DFT results

Q: What does HSE06 give for a (110)-oriented surface of HfRhCuZn (No. 216) (thickness t = 10.9 Å)?
A: The calculated energy band gap is 0.00 eV.